Simulation summary

Q: What does HSE06 on r2SCAN geometries give for an In atom (bonded to 6 O at 2.08 to 2.42 Å) in amorphous In-Zn-O with In:Zn = 1:2 (undefected host, quenched structure no. 4) (remark: such values missed their lab check, which had only other elements; a learned potential made the glass)?
A: The ¹¹⁵In C_Q is -146 MHz.

Task: estimate the r2SCAN result for an In atom (bonded to 6 O; 2.86 Å from the defect) at interstitial H (charge -1; as a hydroxyl; nearest metals In at 2.6 Å, In at 2.7 Å, In at 2.8 Å, In at 2.8 Å and In at 2.9 Å) in amorphous In2O3 (remark: such values missed their lab check, which had only other elements; a learned potential made the glass; metals trap two of the electrons, and in HSE06 such forms are almost never as stable as charge +1; includes a lasting rearrangement of the glass).
Answer: ¹¹⁵In C_Q -101 MHz and η_Q 0.50

Q: What does HSE06 on r2SCAN geometries give for an In atom (with a share of the trapped electrons; neighbours O at 2.10, 2.10 and 2.34 Å; H at 2.39 Å; nearest metal In at 2.78 Å; 1.41 Å from the defect) at an O vacancy holding one H (charge -1; as H on metal; the missing O was bonded to 2 In and 1 Zn; nearest metals In at 1.4 Å, In at 2.0 Å, Zn at 3.1 Å, Zn at 3.2 Å and In at 3.7 Å) in amorphous In-Zn-O with In:Zn = 2:1 (remark: such values missed their lab check, which had only other elements; a learned potential made the glass; metals trap two of the electrons, and in HSE06 such forms are almost never as stable as charge +1; includes a lasting rearrangement of the glass)?
A: The ¹¹⁵In C_Q is 339 MHz and the η_Q is 0.75.

Q: What does HSE06 on r2SCAN geometries give for an In atom (bonded to 5 O; 3.52 Å from the defect) at an O vacancy (charge +2; the missing O was bonded to 2 In and 1 Ga; nearest metals Ga at 2.1 Å, In at 2.2 Å, In at 2.3 Å, In at 3.1 Å and Zn at 3.4 Å) in amorphous multicomponent oxide with In, Ga and Zn cations in a mole ratio of 3:1:1 (remark: such values missed their lab check, which had only other elements; a learned potential made the glass)?
A: The ¹¹⁵In C_Q is -256 MHz.

Q: What does r2SCAN give for an In atom (bonded to 4 O; 3.28 Å from the defect) at an O vacancy with one H 3.6 Å away (charge -1; as H on metal; the missing O was bonded to 2 In, 1 Ga and 1 Zn; the metals nearest to the vacant site are Zn at 1.8 Å, In at 1.8 Å, Zn at 2.5 Å, In at 2.7 Å and In at 3.5 Å) in amorphous In-Ga-Zn oxide (In:Ga:Zn = 4:1:1) (remark: such values missed their lab check, which had only other elements; a learned potential made the glass; it may ionize in a larger cell; metals trap two of the electrons, and in HSE06 such forms are almost never as stable as charge +1)?
A: The ¹¹⁵In C_Q is -160 MHz and the η_Q is 0.38.

Q: What does LAK on r2SCAN geometries give for an In atom (neighbours O at 2.04, 2.08, 2.18, 2.22 and 2.28 Å; nearest metal Zn at 3.14 Å; 2.27 Å from the defect) at an O vacancy (charge +2; the missing O was bonded to 4 In; nearest metals In at 2.3 Å, In at 2.4 Å, In at 2.5 Å, In at 2.6 Å and Ga at 3.5 Å) in amorphous In-Ga-Zn oxide (In:Ga:Zn = 3:1:2) (remark: such values missed their lab check, which had only other elements; a learned potential made the glass)?
A: The ¹¹⁵In C_Q is 310 MHz and the η_Q is 0.70.

Task: estimate the r2SCAN result for an In atom (bonded to 5 O; 3.05 Å from the defect) at an O vacancy (charge 0; the missing O was bonded to 3 In and 1 Zn; nearest metals Zn at 1.6 Å, In at 2.0 Å, In at 2.0 Å, In at 2.9 Å and In at 3.1 Å) in amorphous In-Zn oxide (In:Zn = 1:1) (remark: such values missed their lab check, which had only other elements; a learned potential made the glass).
Answer: ¹¹⁵In C_Q -89 MHz and η_Q 0.34

Q: What does r2SCAN give for an In atom (bonded to 5 O and 1 H; to 6 O without the defect; 2.27 Å from the defect) at an O vacancy holding one H (charge -1; as H on metal; the missing O was bonded to 3 In and 1 Zn; nearest metals In at 2.0 Å, Zn at 2.4 Å, In at 2.4 Å, In at 2.5 Å and Zn at 2.9 Å) in amorphous multicomponent oxide with In, Ga and Zn cations in a mole ratio of 2:1:3 (remark: such values missed their lab check, which had only other elements; a learned potential made the glass; metals trap two of the electrons, and in HSE06 such forms are almost never as stable as charge +1; includes a lasting rearrangement of the glass)?
A: The ¹¹⁵In C_Q is -180 MHz and the η_Q is 0.69.

Q: What does r2SCAN give for an In atom (bonded to 5 O and 1 H; to 7 O without the defect; 2.06 Å from the defect) at an O vacancy with one H 2.9 Å away (charge -1; as H on metal; the missing O was bonded to 2 In and 2 Ga; the metals nearest to the vacant site are Zn at 0.9 Å, In at 2.2 Å, In at 2.4 Å, Ga at 2.6 Å and Zn at 3.4 Å) in amorphous multicomponent oxide with In, Ga and Zn cations in a mole ratio of 2:3:1 (remark: such values missed their lab check, which had only other elements; a learned potential made the glass; metals trap two of the electrons, and in HSE06 such forms are almost never as stable as charge +1)?
A: The ¹¹⁵In C_Q is 146 MHz and the η_Q is 0.81.

Q: What does HSE06 on r2SCAN geometries give for an In atom (bonded to 5 O at 2.04 to 2.30 Å) in amorphous multicomponent oxide with In, Ga and Zn cations in a mole ratio of 1:1:4 (undefected host, quenched structure no. 5) (remark: such values missed their lab check, which had only other elements; a learned potential made the glass)?
A: The ¹¹⁵In C_Q is -85 MHz.

Task: estimate the r2SCAN result for an In atom (bonded to 6 O; 2.83 Å from the defect) at interstitial H (charge -1; as H on metal; nearest metals Ga at 1.8 Å, In at 1.9 Å, Ga at 2.6 Å, In at 2.8 Å and Zn at 3.5 Å) in amorphous InGaZnO4 (cooled at 3 K/ps) (remark: such values missed their lab check, which had only other elements; a learned potential made the glass; usually not the lowest form at this charge; includes a lasting rearrangement of the glass).
Answer: ¹¹⁵In C_Q -294 MHz and η_Q 0.79

Q: What does r2SCAN give for an In atom (bonded to 6 O; 2.06 Å from the defect) at an O vacancy (charge +2; the missing O was bonded to 4 In; nearest metals In at 2.1 Å, In at 2.2 Å, In at 2.5 Å, In at 2.7 Å and In at 3.0 Å) in amorphous multicomponent oxide with In, Ga and Zn cations in a mole ratio of 10:1:1 (remark: such values missed their lab check, which had only other elements; a learned potential made the glass; includes a lasting rearrangement of the glass)?
A: The ¹¹⁵In C_Q is 123 MHz and the η_Q is 0.69.

Q: What does r2SCAN give for an In atom (bonded to 6 O; 3.22 Å from the defect) at an O vacancy (charge +2; the missing O was bonded to 2 In and 1 Ga; nearest metals Ga at 1.9 Å, In at 2.5 Å, In at 2.8 Å, In at 3.2 Å and In at 3.6 Å) in amorphous In-Ga-O with In:Ga = 2:1 (remark: such values missed their lab check, which had only other elements; a learned potential made the glass; includes a lasting rearrangement of the glass)?
A: The ¹¹⁵In C_Q is 168 MHz and the η_Q is 0.71.

Task: estimate the LAK on r2SCAN geometries result for an In atom (neighbours O at 2.04, 2.05, 2.14 and 2.31 Å; nearest metal Ga at 3.09 Å; 2.71 Å from the defect) at an O vacancy (charge +2; the missing O was bonded to 2 In and 1 Ga; nearest metals Ga at 2.1 Å, In at 2.5 Å, In at 2.7 Å, In at 3.1 Å and In at 3.2 Å) in amorphous In-Ga-O with In:Ga = 3:1 (remark: such values missed their lab check, which had only other elements; a learned potential made the glass).
Answer: ¹¹⁵In C_Q 448 MHz and η_Q 0.63

Q: What does LAK on r2SCAN geometries give for an In atom (bonded to 4 O; to 5 O without the defect; 2.68 Å from the defect) at interstitial H (charge -1; as H on metal; nearest metals Ga at 1.8 Å, In at 2.0 Å, In at 2.7 Å, Ga at 3.2 Å and In at 3.4 Å) in amorphous In-Ga-O with In:Ga = 1:2 (remark: such values missed their lab check, which had only other elements; a learned potential made the glass; usually not the lowest form at this charge)?
A: The ¹¹⁵In C_Q is 386 MHz.

Task: estimate the HSE06 on r2SCAN geometries result for an In atom (bonded to 6 O; 3.11 Å from the defect) at an O vacancy (charge +2; the missing O was bonded to 2 In and 1 Ga; nearest metals Ga at 2.3 Å, In at 2.5 Å, In at 2.6 Å, Zn at 2.9 Å and In at 3.1 Å) in amorphous In-Ga-Zn oxide (In:Ga:Zn = 3:2:1) (remark: such values missed their lab check, which had only other elements; a learned potential made the glass).
Answer: ¹¹⁵In C_Q -378 MHz

Q: What does r2SCAN give for an In atom (bonded to 5 O; to 6 O without the defect; 2.38 Å from the defect) at an O vacancy holding two H (charge +2; as one H on metal and a hydroxyl; the missing O was bonded to 1 In, 1 Ga and 2 Zn; nearest metals Zn at 1.9 Å, Zn at 2.0 Å, Ga at 2.2 Å, In at 2.4 Å and Ga at 3.5 Å) in amorphous multicomponent oxide with In, Ga and Zn cations in a mole ratio of 1:4:1 (remark: such values missed their lab check, which had only other elements; a learned potential made the glass; the structure isn't a minimum in HSE06)?
A: The ¹¹⁵In C_Q is 273 MHz and the η_Q is 0.48.

Task: estimate the LAK on r2SCAN geometries result for an In atom (bonded to 6 O and 1 H; to 6 O without the defect; 1.98 Å from the defect) at interstitial H (charge -1; as H on metal; nearest metals In at 1.9 Å, In at 2.0 Å, In at 2.9 Å, Zn at 3.1 Å and Zn at 3.4 Å) in amorphous In-Zn-O with In:Zn = 5:1 (remark: such values missed their lab check, which had only other elements; a learned potential made the glass; usually not the lowest form at this charge).
Answer: ¹¹⁵In C_Q -163 MHz

Task: estimate the HSE06 on r2SCAN geometries result for an In atom (with a share of the trapped electrons; neighbours O at 2.09, 2.14 and 2.15 Å; nearest metal Ga at 2.60 Å; 1.66 Å from the defect) at an O vacancy with one H 2.1 Å away (charge -1; as H on metal; the missing O was bonded to 3 Ga; the metals nearest to the vacant site are Ga at 1.7 Å, In at 1.7 Å, Ga at 2.7 Å, Ga at 3.3 Å and Ga at 3.4 Å) in amorphous In-Ga oxide (In:Ga = 1:1) (remark: such values missed their lab check, which had only other elements; a learned potential made the glass; metals trap two of the electrons, and in HSE06 such forms are almost never as stable as charge +1; includes a lasting rearrangement of the glass).
Answer: ¹¹⁵In C_Q 239 MHz and η_Q 0.57

Task: estimate the HSE06 on r2SCAN geometries result for an In atom (with a share of the trapped electrons; neighbours O at 2.11, 2.15, 2.17 and 2.32 Å; nearest metal Ga at 2.62 Å; 2.23 Å from the defect) at an O vacancy (charge 0; the missing O was bonded to 2 In and 2 Ga; nearest metals Ga at 1.0 Å, Ga at 2.2 Å, In at 2.2 Å, In at 2.8 Å and Ga at 3.2 Å) in amorphous In-Ga-O with In:Ga = 1:5 (remark: such values missed their lab check, which had only other elements; a learned potential made the glass).
Answer: ¹¹⁵In C_Q -268 MHz and η_Q 0.76

Q: What does r2SCAN give for an In atom (bonded to 5 O; 3.08 Å from the defect) at an O vacancy holding one H (charge -1; as H on metal; the missing O was bonded to 1 In and 2 Ga; nearest metals Ga at 1.7 Å, Ga at 2.1 Å, Ga at 2.5 Å, In at 3.2 Å and In at 3.4 Å) in amorphous multicomponent oxide with In, Ga and Zn cations in a mole ratio of 1:2:1 (remark: such values missed their lab check, which had only other elements; a learned potential made the glass; metals trap two of the electrons, and in HSE06 such forms are almost never as stable as charge +1; includes a lasting rearrangement of the glass)?
A: The ¹¹⁵In C_Q is -285 MHz and the η_Q is 0.50.

Q: What does HSE06 on r2SCAN geometries give for an In atom (bonded to 6 O at 2.10 to 2.47 Å) in amorphous In-Ga-Zn oxide (In:Ga:Zn = 1:1:2) (defect-free, quenched sample 7) (remark: such values missed their lab check, which had only other elements; a learned potential made the glass)?
A: The ¹¹⁵In C_Q is 258 MHz.

Q: What does r2SCAN give for an In atom (bonded to 6 O; to 5 O without the defect; 3.09 Å from the defect) at interstitial H (charge -1; as a hydroxyl; nearest metals Zn at 2.3 Å, In at 2.6 Å, Ga at 2.8 Å, In at 2.9 Å and Zn at 3.0 Å) in amorphous multicomponent oxide with In, Ga and Zn cations in a mole ratio of 5:1:3 (remark: such values missed their lab check, which had only other elements; a learned potential made the glass; it may ionize in a larger cell; metals trap two of the electrons, and in HSE06 such forms are almost never as stable as charge +1)?
A: The ¹¹⁵In C_Q is -168 MHz and the η_Q is 0.55.

Task: estimate the r2SCAN result for an In atom (bonded to 5 O; 2.67 Å from the defect) at interstitial H (charge +1; as a hydroxyl; nearest metals Zn at 2.4 Å, Zn at 2.4 Å, Zn at 2.5 Å, Zn at 2.6 Å and Zn at 2.7 Å) in amorphous In-Zn oxide (In:Zn = 1:5) (remark: such values missed their lab check, which had only other elements; a learned potential made the glass; includes a lasting rearrangement of the glass).
Answer: ¹¹⁵In C_Q 187 MHz and η_Q 0.05